Simulation summary

* MgSnGe2O4, sheet: SCAN (remark: doubtful: the cell and its end members may not have kept one structure) alloy formation energy referenced to the corresponding MgSn3O4 and MgGe3O4 sheets -2.369 meV atom⁻¹